Q: What does ωB97X-D3(BJ) give for gaseous CuO2 (name: copper dioxide) (remark: a ground state's spin is unsure)?
A: The zero-point energy is 0.098 eV.

Q: What does RPBE//r2SCAN+rVV10 give for the reaction Zn* + F* + CH3OH(g) → Zn(OCH3)* + HF(g) at a top Zn atom (originally bonded to 4 F and 1 O) on fluorinated w-ZnO(101̄0) (11.9 F/nm²) (lateral cell area of 1.34 nm²) (remark: not checked against measurements; the surface is metastable, as it has a lower form)?
A: The reaction energy of the ligand's uptake is 0.19 eV.

Task: estimate the HSE06 at r2SCAN's lattice result for the carbon–carbon complex (CAl–CO) in alpha-aluminium oxide (charge -3, C1 symmetry, local vibrational mode: the only one, mainly a stretch of C-C) (remark: its lab check passed, but had no case like this).
Answer: harmonic wavenumber 1975 cm-1

Task: estimate the DFT (r2SCAN) result for an O atom (bonded to 1 Ga and 2 Zn; 3.24 Å from the defect) at interstitial H (charge +1; as a hydroxyl; nearest metals In at 2.5 Å, Ga at 2.6 Å, Ga at 2.7 Å, Zn at 2.7 Å and In at 3.0 Å) in amorphous InGaZnO₄ (a-InGaZnO₄) (remark: such values missed their lab check; a learned potential made the glass).
Answer: quadrupole coupling C_Q of ¹⁷O 4.90 MHz and field-gradient asymmetry η 0.47

Q: What does r2SCAN+rVV10 give for rock salt AlN with Mg on 8.33% of the cation sites and O on 8.33% of the anion sites (stress-free, one quasi-random Al44Mg4N44O4 cell)?
A: The effective coordination number of O is 5.9 and the mean bond length of O is 2.064 Å.

Task: estimate the HSE06 (relaxed in HSE06) result for self-trapped holes (a peroxide at charge +2) in amorphous In-Zn oxide (In:Zn = 1:1) (mean over sites at the top of the valence band) (remark: a learned potential made the glass; not checked against measurements, and a related check on crystals missed).
Answer: transition level below conduction band (+2/0) 1.18 eV, transition level below conduction band (+1/0) 1.60 eV, transition level above valence band (+2/0) 0.85 eV and transition level above valence band (+1/0) 0.44 eV

Q: What does r2SCAN+rVV10 give for the band of the rock of CH3 bonded to Si (mixed with the antisymmetric Si-C stretch of CH3 bonded to Si; motion of the slab's own bonds; the 3rd highest in wavenumber of 3 such; 12 modes per cell) on trimethylsilylated α-cristobalite SiO₂(101) (2.4 OSiMe3/nm², 2.4 OH/nm²) (lateral cell size 1.6 nm²) (remark: not checked against measurements; one of several forms of this termination; less sure, as it couples to atoms that were held)?
A: The infrared intensity (per cell, field normal to the surface) is 4.0 km/mol.

Q: What does DFT (LDA) give for polar orthorhombic ZrO₂ (space group Pca2₁) ((101) layer biaxially strained by -2%) (remark: not checked against measurements)?
A: The mean static permittivity (at fixed strain) is 23.4, the static permittivity normal to the film (at fixed strain) is 23.9, the mean optical permittivity is 5.51, the static permittivity along the long axis a (at fixed strain) is 20.7, the static permittivity along b (at fixed strain) is 24.3 and the static permittivity along the polar axis c (at fixed strain) is 25.3.

Q: What does transition-state theory on optB88-vdW//r2SCAN+rVV10 give for tetrakis(tert-butoxo)hafnium adsorbed on a full inhibitor layer of (dimethylamino)trimethylsilane (bound by SiMe3(NMe2) → SiC5H14N* + ½ H2; 1.9 per nm²) on clean Ru(0001) (1.57 nm² supercell, gas pressure 10 Pa) (remark: not checked against measurements; with estimated vibrations)?
A: The log10 of the equilibrium fractional coverage by the intact molecule, ignoring reactions (250 °C) is -10.3.

Task: estimate the rev-vdW-DF2 result for the reaction Cu(hfac)(vtms)* → Cu(vtms)* + hfac* on Al-terminated θ-CuAl2(001) precovered with 15.9 Al per nm² (1.83 nm² cell, hfac: hexafluoroacetylacetonate, vtms: vinyltrimethylsilane, SiC5H12) (remark: the saddle has no imaginary mode on a rigid slab; the surface itself rearranges).
Answer: Cu-O distance in the transition state (breaking bond) 2.28 Å, net Bader charge on the adsorbate in the transition state -2.71 e and zero-point correction to the forward barrier -0.01 eV

Q: What does PBE0-D3(BJ) give for the gas-phase reaction TiCp2HMe → TiCp2 + CH4 (remark: not checked against measurements; the products need a change of spin)?
A: The activation enthalpy at 298 K (one step) is 55.6 kJ/mol and the activation entropy at 298 K and 1 bar (one step) is -9 J/(mol K).

Task: estimate the rev-vdW-DF2 result for *Mo(C₂H₅) → *Mo + *C₂H₅ on Mo(110).
Answer: Mo-C distance in the transition state (breaking bond) 2.60 Å, magnitude of the transition state's imaginary frequency (rigid slab) 13 cm-1, net Bader charge on the adsorbate in the transition state -0.41 e and zero-point correction to the forward barrier -0.02 eV

Task: estimate the LAK result for Ni3C (space group R-3c) (r2SCAN structure).
Answer: mean Fermi velocity 2.95 ×10⁵ m/s

Task: estimate the transition-state theory on optB88-vdW//r2SCAN+rVV10 result for tricarbonyl(cycloheptatriene)molybdenum adsorbed on amorphous Ta₂O₅ with 4.7 OH/nm² (1.27 nm² supercell, gas pressure 10 Pa) (remark: not checked against measurements; one patch of a glass that a learned potential made; the slab has a lower form).
Answer: log10 of the equilibrium fractional coverage by the intact molecule, ignoring reactions (250 °C) -0.9

Task: estimate the transition-state theory on HSE06-D3(BJ)//r2SCAN+rVV10 with a ωB97M-V cluster correction result for the reaction SiCl4(g) → SiCl3* + Cl* (dissociative adsorption) at the two atoms of one dimer (bare Si and bare Si) on otherwise H-covered Si(001)-2×1 (2.36 nm² cell) (remark: r2SCAN+rVV10 missed its lab check on barriers).
Answer: log10 of the rate of crossing the barrier in s⁻¹ (from the gas at 1 Torr, per free site, 400 °C) 2.0, log10 of the rate of crossing the barrier in s⁻¹ (from the gas at 1 Torr, per free site, 600 °C) 2.0, log10 of the rate of crossing the barrier in s⁻¹ (from the gas at 1 Torr, per free site, 800 °C) 2.0, log10 of the rate of crossing the barrier in s⁻¹ (from the gas at 1 Torr, per free site, 1000 °C) 2.1, log10 of the rate constant of crossing the barrier in s⁻¹ (from the adsorbed state, 400 °C) 9.3 and log10 of the rate constant of crossing the barrier in s⁻¹ (from the adsorbed state, 600 °C) 9.9

Q: What does LAK on r2SCAN geometries give for an In atom (bonded to 5 O at 2.02 to 2.30 Å) in a-In-Ga-O (cation ratio In:Ga = 1:1) (pristine, quenched model 3) (remark: such values missed their lab check, which had only other elements; a learned potential made the glass; the sign means little, as η is near 1)?
A: The quadrupole coupling C_Q of ¹¹⁵In is -184 MHz.

Task: estimate the r2SCAN+rVV10 result for one Zn atom on substrate-free monolayer 1H-WS₂ with an isolated O_S point defect in the top S sublayer (adsorption site on approach from below).
Answer: Bader charge of Zn 0.06 e, Hirshfeld moment of Zn 0.00 μB, net spin moment 0 μB and shortest Zn-S distance 3.38 Å

Task: estimate the r2SCAN+rVV10 result for polar orthorhombic (Pca21) HfO2 with Zr on 25% of the cation sites, with the dopants filling adjacent cation planes in turn, normal to the polar phase's c axis (stress-free, Hf24Zr8O64 cell, uniform polarization reversal with oxygen crossing the cation planes, through Pbcm).
Answer: mean travel of the anions relative to the cations 0.691 Å and effective charge of an anion over its travel -2.04 e

Q: What does optB88-vdW//rev-vdW-DF2 give for H loss from cyclic C(CHCH₃)CHCHCHCH* to cyclic C(CCH₃)CHCHCHCH* and adsorbed H on Si-terminated CoSi₂(111) (remark: the same calculation in rev-vdW-DF2 missed its lab check)?
A: The activation barrier from the adsorbed reactant is 0.81 eV and the energy of the transition state relative to the gas-phase reactant is -0.80 eV.

Task: estimate the transition-state theory on r2SCAN+rVV10 result for the reaction Ru(tmm)(CO)3 → Ru(tmm)(CO)2* + CO (Ru(tmm)(CO)3 = tricarbonyl(trimethylenemethane)ruthenium) at a full inhibitor layer of hexafluoroacetylacetone (enol) (bound by Hhfac + NH2* → C5HO2F6* + NH3; 1.7 per nm²), less one molecule per cell, on amorphous Si₃N₄ surface with 4.3 NH₂ nm⁻² and 4.3 NH nm⁻² (1.16 nm² supercell, gas pressure 10 Pa) (remark: not checked against measurements; an unconfirmed saddle; its edge-sharing tetrahedra may be unusually reactive; one patch of a glass that a learned potential made; the slab has a lower form; with estimated vibrations).
Answer: Arrhenius activation energy of the reaction from the adsorbed state (250 °C) 1.84 eV, log10 of the prefactor of the reaction from the adsorbed state in s⁻¹ (250 °C) 13.5, log10 of the rate constant of the reaction from the adsorbed state in s⁻¹ (250 °C) -4.3, log10 of the reverse rate constant in s⁻¹ (250 °C) 6.6 and log10 of the reaction probability per collision (250 °C) -15.4

Q: What does LAK on r2SCAN geometries give for an In atom (bonded to 5 O and 1 H; to 6 O without the defect; 1.92 Å from the defect) at an O vacancy holding two H (charge 0; as two H on metals; the missing O was bonded to 3 In and 1 Ga; nearest metals Ga at 1.8 Å, In at 2.3 Å, In at 2.7 Å, In at 2.7 Å and In at 3.4 Å) in In-Ga-Zn oxide (amorphous, 3:1:1 metal atomic ratio) (remark: such values missed their lab check, which had only other elements; a learned potential made the glass)?
A: The quadrupole coupling C_Q of ¹¹⁵In is 173 MHz.

Task: estimate the DFT (r2SCAN) result for Si₃Ge (P-4m2) doped with gallium to 7.5×10²⁰ cm⁻³ (2.08% of the silicon sites) (ordered alloy, periodic array of neutral dopants, site beside 2 Si and 2 Ge, at the undoped r2SCAN lattice, site symmetry mm2) (remark: not checked against measurements; another form is close in energy, and other methods may prefer it).
Answer: mean nearest-neighbor distance of Ga 2.403 Å, shortest nearest-neighbor distance of Ga 2.387 Å, longest nearest-neighbor distance of Ga 2.419 Å, displacement of Ga from the lattice site 0.02 Å, mean nearest-neighbor distance of the replaced atom in the undoped host 2.379 Å and mean linear lattice strain if the cell were freed 0.069 %

Q: What does r2SCAN+rVV10 give for the reaction Si-H + H2O → Si-OH + H2 of one molecule with one Si-H bond in a-SiN:H ([H] = 20 at.%, cell composition Si₄₄N₆₂H₂₆) (at one 1.48 Å bond picked for a low transition state, with the attacked Si bonded to 1 H and 3 N, and the leaving H to 1 Si, at the transition state) (remark: the glass is a bond-switching model; other bonds change too)?
A: The Bader charge of the attacked Si is 3.04 e, the Bader charge of the leaving H is -0.41 e, the Bader charge of the molecule's O is -1.39 e and the Bader charge of the transferred H is 0.32 e.

Q: What does RPBE//rev-vdW-DF2 give for a layer of atomic chlorine adsorbed on the silicon-terminated (101̄1) face of hexagonal MoSi₂ (simulation cell of 1.07 nm² in the surface plane) (remark: not checked against measurements; the surface itself rearranges; at best metastable in rev-vdW-DF2; may be far too high, as forms that rebuild the surface were set aside)?
A: The mean formation energy per adsorbate (13.1 per nm², against Cl2(g)) is -0.94 eV.